Relaxed structures from a DFT study of a free-standing (011) film of 8 cation layers cut from polar orthorhombic (Pca21) Hf0.5Zr0.5O2; polar axis c, Hf and Zr in alternate planes, with 1 × (O added as a peroxide) on each face per 37 Å² cell, faces named by its polarization as cut

They can include metastable forms, forms that only their symmetry keeps from distorting, and reference structures, such as a clean host or a free molecule. Many lattices were held, and may come from another functional. Learned potentials proposed many of the starting structures, and made any amorphous part.

A film (8 Hf, 34 O and 8 Zr atoms), relaxed in r2SCAN+rVV10:
50
Lattice="5.2481 0 0 0.0182 7.1418 0 0 0 27.7" pbc="T T F"
O 4.768 4.44 6.999
O 4.772 5.909 6.995
O 2.439 1.558 7.319
O 5.199 1.569 7.435
O 2.079 5.167 7.461
Zr 1.271 3.259 7.711
Hf 1.274 7.042 7.735
Zr 3.79 5.157 8.826
Hf 3.841 1.572 8.918
O 2.758 3.334 9.122
O 2.741 6.97 9.161
O 0.045 3.393 9.311
O 0.034 6.9 9.311
O 4.195 1.598 11.018
O 4.196 5.127 10.985
O 1.465 1.594 11.155
O 1.501 5.131 11.153
Hf 0.437 3.38 11.372
Zr 0.466 6.92 11.374
Hf 2.985 5.14 12.639
Zr 2.943 1.584 12.653
O 1.904 3.378 12.893
O 1.95 6.921 12.863
O 4.43 3.389 12.97
O 4.463 6.902 12.976
O 3.456 1.548 14.73
O 3.441 5.177 14.723
O 0.734 1.559 14.807
O 0.706 5.158 14.837
Zr 4.942 3.353 15.047
Hf 4.919 6.939 15.061
Hf 2.2 1.556 16.328
Zr 2.19 5.159 16.326
O 1.173 3.342 16.545
O 1.155 6.947 16.547
O 3.69 3.339 16.682
O 3.708 6.952 16.715
O 2.593 1.544 18.389
O 2.623 5.178 18.389
O 5.164 5.109 18.538
O 5.127 1.603 18.578
Hf 4.045 3.365 18.782
Zr 4.114 6.922 18.874
Zr 1.367 1.678 19.989
Hf 1.383 5.037 19.965
O 0.577 6.912 20.239
O 2.687 3.368 20.265
O 0.199 3.379 20.381
O 3.118 0.497 20.701
O 3.133 6.169 20.705

A film (8 Hf, 34 O and 8 Zr atoms), relaxed in r2SCAN+rVV10:
50
Lattice="5.2481 0 0 0.0182 7.1418 0 0 0 27.7" pbc="T T F"
O 4.821 0.737 6.991
O 4.818 2.21 7.001
O 2.485 5.081 7.324
O 2.147 1.476 7.444
O 0.012 5.081 7.461
Zr 1.328 3.368 7.714
Hf 1.33 6.761 7.739
Hf 3.856 1.484 8.823
Zr 3.89 5.066 8.925
O 2.815 3.279 9.124
O 2.802 6.848 9.159
O 0.103 3.2 9.314
O 0.096 6.938 9.314
O 4.216 1.516 10.98
O 4.291 5.047 11.029
O 1.57 5.045 11.125
O 1.514 1.508 11.189
Hf 0.498 3.282 11.375
Zr 0.526 6.85 11.377
Zr 3.017 1.498 12.646
Hf 3.033 5.053 12.652
O 1.962 3.301 12.896
O 2.01 6.827 12.865
O 4.489 3.284 12.972
O 4.524 6.844 12.98
O 3.519 1.465 14.737
O 3.502 5.094 14.723
O 0.798 1.476 14.813
O 0.766 5.075 14.837
Zr 5.005 3.266 15.049
Hf 4.981 6.86 15.065
Hf 2.264 1.474 16.332
Zr 2.249 5.076 16.33
O 1.234 3.26 16.548
O 1.217 6.864 16.55
O 3.752 3.258 16.686
O 3.77 6.867 16.719
O 2.655 1.462 18.393
O 2.684 5.095 18.393
O 5.225 5.026 18.542
O 5.189 1.52 18.581
Hf 4.107 3.282 18.786
Zr 4.176 6.838 18.878
Zr 1.428 1.594 19.992
Hf 1.444 4.953 19.969
O 0.639 6.829 20.243
O 2.748 3.285 20.269
O 0.26 3.296 20.385
O 3.18 0.413 20.705
O 3.195 6.086 20.709

A film (8 Hf, 34 O and 8 Zr atoms), relaxed in r2SCAN+rVV10:
50
Lattice="5.2481 0 0 0.0182 7.1418 0 0 0 27.7" pbc="T T F"
O 4.711 0.739 6.989
O 4.709 2.212 7
O 2.378 5.083 7.32
O 2.039 1.478 7.44
O 5.154 5.083 7.456
Zr 1.221 3.37 7.711
Hf 1.222 6.763 7.736
Hf 3.746 1.486 8.82
Zr 3.783 5.068 8.92
O 2.706 3.281 9.121
O 2.693 6.849 9.155
O 5.241 3.204 9.31
O 5.235 6.939 9.311
O 4.101 1.516 10.976
O 4.175 5.051 11.025
O 1.454 5.048 11.122
O 1.398 1.51 11.185
Hf 0.38 3.284 11.372
Zr 0.412 6.852 11.375
Zr 2.899 1.504 12.642
Hf 2.916 5.053 12.648
O 1.843 3.304 12.89
O 1.893 6.83 12.866
O 4.37 3.286 12.965
O 4.405 6.847 12.98
O 3.4 1.491 14.733
O 3.382 5.071 14.718
O 0.679 1.473 14.809
O 0.646 5.089 14.835
Zr 4.871 3.273 15.057
Hf 4.873 6.866 15.05
Hf 2.143 1.493 16.327
Zr 2.131 5.066 16.325
O 1.125 3.267 16.514
O 1.087 6.87 16.577
O 3.671 3.26 16.722
O 3.615 6.867 16.673
O 2.535 1.574 18.388
O 2.559 4.978 18.388
O 5.101 5.068 18.544
O 5.07 1.495 18.577
Zr 4.014 6.85 18.777
Hf 4.03 3.29 18.879
Zr 1.31 1.406 19.986
Hf 1.325 5.155 19.963
O 2.643 6.835 20.241
O 0.49 3.298 20.258
O 0.171 6.835 20.378
O 3.067 2.565 20.7
O 3.065 4.038 20.711

A film (8 Hf, 34 O and 8 Zr atoms), relaxed in r2SCAN+rVV10:
50
Lattice="5.2481 0 0 0.0182 7.1418 0 0 0 27.8" pbc="T T F"
O 2.922 0.871 7.021
O 2.926 2.338 7.031
O 2.462 5.229 7.47
O 5.232 5.226 7.546
O 0.335 1.628 7.605
Zr 1.237 3.515 7.838
Hf 1.246 6.908 7.859
Hf 3.841 1.635 8.899
Zr 3.775 5.215 9.029
O 2.556 3.368 9.327
O 5.081 3.429 9.362
O 5.076 6.994 9.356
O 2.542 7.071 9.362
O 4.078 1.663 11.045
O 4.106 5.196 11.13
O 1.38 5.197 11.219
O 1.334 1.661 11.277
Hf 0.332 3.433 11.447
Zr 0.364 7.002 11.442
Zr 2.859 1.647 12.711
Hf 2.856 5.204 12.739
O 1.849 6.984 12.938
O 1.8 3.446 12.97
O 4.332 3.425 13.046
O 4.371 7.005 13.051
O 3.356 1.616 14.805
O 3.347 5.246 14.799
O 0.637 1.627 14.892
O 0.611 5.227 14.905
Zr 4.847 3.417 15.122
Hf 4.823 7.012 15.135
Hf 2.106 1.625 16.404
Zr 2.091 5.228 16.404
O 1.077 3.413 16.621
O 1.058 7.014 16.624
O 3.595 3.408 16.758
O 3.612 7.02 16.79
O 2.497 1.613 18.466
O 2.526 5.247 18.465
O 5.067 5.178 18.616
O 5.032 1.672 18.654
Hf 3.949 3.433 18.859
Zr 4.019 6.991 18.949
Hf 1.287 5.105 20.041
Zr 1.27 1.746 20.066
O 2.59 3.437 20.341
O 0.482 6.981 20.315
O 0.103 3.447 20.458
O 3.023 0.566 20.777
O 3.038 6.238 20.779
